Simulation summary

Task: estimate the DFT-PBE result for ZrGeSi₂O₈ (P3m1).
Answer: electron band mass 0.72 m_e

Q: What does LAK give for bismuth aluminum oxide (Bi₂Al₄O₉) (Pbam) (-1.5% biaxial strain in the (001) plane)?
A: The electron band mass is 0.58 m_e.

Task: estimate the DFT-r2SCAN result for TiGe₃O₈ (Immm) (remark: doubtful).
Answer: electron band mass 1.21 m_e

Task: estimate the DFT-PBEsol result for lanthanum lutetium aluminum oxide (LaLuAl₂O₆) (I4̄2m).
Answer: electron band mass 0.69 m_e

Task: estimate the DFT-PBEsol result for scandium indium gallium oxide (ScInGa₂O₆) (P3m1) (+1% biaxial strain in the (0001) plane).
Answer: electron band mass 0.23 m_e

Task: estimate the DFT (LDA) result for InGa₃Se₃S (P3m1).
Answer: electron band mass 0.12 m_e

Task: estimate the DFT-PBEsol result for SiO₂ (I4/mmm).
Answer: electron band mass 0.60 m_e
In the lab, SiO2 (amorphous) shows an electron mass of 0.5 m_e (film, tunnelling effective mass, thermally grown thin oxide, Fowler-Nordheim tunnelling).

Q: What does DFT-PBE give for lithium gold oxide (LiAuO) (Fddd) (at 5 GPa)?
A: The electron band mass is 0.10 m_e.

Q: What does TPSS give for SrMg2N2 (P4mm)?
A: The electron band mass is 0.24 m_e.

Q: What does PBE+D3 give for gallium aluminum phosphide (Ga₄AlP₅) (I4̄) (remark: doubtful)?
A: The electron band mass is 0.32 m_e.

Task: estimate the optB88-vdW result for lithium lutetium scandium sulfide (LiLu₄ScS₈) (F4̄3m) (on the lattice of LiLu4AlS8).
Answer: electron band mass 0.52 m_e

Q: What does WC give for bismuth manganese vanadium oxide (BiMn₂VO₇) (Cm) (+2% biaxial strain in the (001) plane)?
A: The electron band mass is 0.79 m_e.

Task: estimate the DFT-PBE result for Al₂Ga₂P₃As (Pm) (at 0.5 GPa) (remark: doubtful).
Answer: electron band mass 0.30 m_e

Task: estimate the vdW-DF-cx result for strontium lead titanium oxide (SrPbTi₂O₆) (P4/mmm) (-2% biaxial strain in the (001) plane) (remark: doubtful).
Answer: electron band mass 0.59 m_e

Q: What does DFT-r2SCAN give for Ga₃Al₃As₅Sb (Cm) (-1% biaxial strain in the (001) plane)?
A: The electron band mass is 0.12 m_e.

Task: estimate the DFT-PBEsol result for lanthanum scandium indium oxide (LaScIn₂O₆) (P3̄m1).
Answer: electron band mass 0.35 m_e

Q: What does DFT-PBE give for Li₅AgO₂S (P4/mmm) (+1.5% uniaxial strain along [100], other dimensions held) (remark: doubtful)?
A: The electron band mass is 0.77 m_e.

Q: What does mBJ give for InB5N6 (Cm)?
A: The electron band mass is 0.70 m_e.

Task: estimate the DFT-PBE result for Ga3P2As (Imm2).
Answer: electron band mass 0.07 m_e

Q: What does DFT-r2SCAN give for Ge₃Hf₃N₈ (P6̄) (-3% biaxial strain in the (0001) plane)?
A: The electron band mass is 0.32 m_e.

Task: estimate the DFT-r2SCAN result for HfTi2VO8 (Pm) (remark: doubtful).
Answer: electron band mass 3.09 m_e

Task: estimate the DFT-PBEsol result for GeSiN₂O (P2₁) (+2.25% biaxial strain in the (100) plane, other dimensions held).
Answer: electron band mass 0.40 m_e

Q: What does DFT-PBEsol give for LuScSi₂O₇ (C2) (at 8 GPa) (remark: doubtful)?
A: The electron band mass is 0.65 m_e.

Q: What does revPBE give for Mg₂WGeO₆ (R3)?
A: The electron band mass is 4.32 m_e.